Computed values

Cmcm SrSn(010) on Fm-3m CaF2(111) was studied in r²SCAN+rVV10, where its shortest distance across equals 2.47 Å and its interface dipole equals 0.355 eV.